HSE06-D3(BJ)//r²SCAN+rVV10 with a CCSD(T) cluster correction run on (101)-oriented alpha-cristobalite SiO2 with a silanol number of 4.9 OH/nm2 (all single silanols), reaction O-BCl(OH)* + H2O → O-B(OH)2* + HCl (co-reactant's ligand exchange; following O-H* + BCl3 → O-BCl2* + HCl and then O-BCl2* + H2O → O-BCl(OH)* + HCl; the grafted B is bonded to one O of the surface), 1.63 nm² cell (remark: r2SCAN+rVV10 missed its lab check on barriers) finished: Ea (from the adsorbed state) = 0.74 eV, relative energy of the TS (separated reactants = 0) = 0.00 eV, reverse activation barrier Ea,r with respect to the adsorbed products = 0.75 eV, overall ΔE‡ including the desorption step (greatest rise from any state to any that follows it) = 0.74 eV